rhombohedral B7Co3IO13 (R3c, no. 161) by HSE06 hybrid DFT => calculated bandgap energy 4.48 eV
triclinic C10H12O2 (P-1, no. 2) by HSE06 hybrid DFT => calculated bandgap energy 6.39 eV
orthorhombic AgO4Te (Pca2_1, no. 29) by r2SCAN meta-GGA => calculated bandgap energy 0.30 eV
monoclinic Ba2Cu2PaSe5 (C2/m, no. 12) by HSE06 hybrid DFT => calculated bandgap energy 1.36 eV
triclinic C15H18N2O (P1, no. 1) by r2SCAN+rVV10 => calculated bandgap energy 3.77 eV
rhombohedral Al3Mg2MnS8 (R-3m, no. 166) by HSE06 hybrid DFT => calculated bandgap energy 0.00 eV
monoclinic As2Ba2OZn2 (C2/m, no. 12) by HSE06 hybrid DFT => calculated bandgap energy 1.48 eV
monoclinic Co3FeO16P4 (Pm, no. 6) by HSE06 hybrid DFT => calculated bandgap energy 2.83 eV
tetragonal Ag2BiCl6 (P4_2/mnm, no. 136) by HSE06 hybrid DFT => calculated bandgap energy 0.00 eV
tetragonal CoMnTe2 (P-4m2, no. 115) by HSE06 hybrid DFT => calculated bandgap energy 0.26 eV
CsLaSiO4 (P21/m) by HSE06 hybrid DFT => calculated bandgap energy 6.25 eV
rhombohedral Ca4CdF10 (R-3m, no. 166) by r2SCAN meta-GGA => calculated bandgap energy 5.52 eV